compound & space group & system & functional & result \\
\hline
hafnium tantalum niobium carbide (Hf$_3$Ta$_2$NbC$_6$) & P3m1, #156 & Ti$_{Hf}$ defect (site 2 of 3), 1 in 9 & r2SCAN+SOC & density of states within about 0.4 eV of the Fermi level 0.241 states/eV per atom \\
Zr-Ru-Ni-In compound ZrRuNiIn & F$\bar{4}$3m, #216 & Sc$_{Zr}$ defect, 1 in 8 & r2SCAN+SOC & density of states within about 0.4 eV of the Fermi level 0.620 states/eV per atom \\
ordered La$_2$YP$_{0.5}$Sb$_{2.5}$ & P$\bar{1}$, #2 & - & PBEsol & density of states within about 0.4 eV of the Fermi level 0.218 states/eV per atom; energy of mixing from La6PSb5 and Y6PSb5 in the C2/m structure 11.84 meV/atom \\
L12 Pt$_3$Ag & Pm$\bar{3}$m, #221 & Si$_{Ag}$ defect, 1 in 8 & PBEsol & density of states within about 0.4 eV of the Fermi level 0.843 states/eV per atom \\
titanium rhodium arsenide (TiRh$_5$As) & P4/mmm, #123 & V$_{As}^{0}$ defect, 28-atom cell & HSE06 & density of states within about 0.4 eV of the Fermi level 0.575 states/eV per atom \\
rock-salt scandium monoselenide & - & B$_{Se}$ defect, 1 in 16 & r2SCAN & density of states within about 0.4 eV of the Fermi level 0.584 states/eV per atom \\
ordered La$_3$AsSe$_{0.5}$S$_{1.5}$ & C2/m, #12 & - & r2SCAN+SOC & density of states within about 0.4 eV of the Fermi level 0.453 states/eV per atom \\
WTiMo2Se8 & Cm & S substituting for Se (site 4 of 8), 1 in 16 & r2SCAN+D3(BJ)-ATM & density of states within about 0.4 eV of the Fermi level 0.328 states/eV per atom \\
Pd-Ag-Zn compound Pd$_9$AgZn$_2$ & P4/mmm, #123 & Ag$_{Zn}^{0}$ defect, 48-atom cell & r2SCAN & density of states within about 0.4 eV of the Fermi level 0.822 states/eV per atom \\
Nb-Ru-Ni-Al compound NbRuNiAl & I$\bar{4}$m2, #119 & - & SOGGA & density of states within about 0.4 eV of the Fermi level 0.704 states/eV per atom \\
Hf4ZrC4 & I4/m & P substituting for C, 1 in 16 & HSE06 & density of states within about 0.4 eV of the Fermi level 0.240 states/eV per atom \\
MoFeNi14 & P4/mmm & neutral Ni vacancy (site 5 of 5), 32-atom cell & PBEsol & density of states within about 0.4 eV of the Fermi level 1.393 states/eV per atom; spin polarisation near the Fermi level -32.43 %; net spin moment of the cell 15.79 μB; largest spin moment on one atom 2.937 μB \\